At the HISS level, O vacancy in low-density a-InGaZnO4 (density 5.53 g/cm³) (mean value over samples) (remark: a learned potential made the glass; not checked against measurements) shows a transition level below conduction band (+2/0, between each charge's most stable site) of 0.26 eV.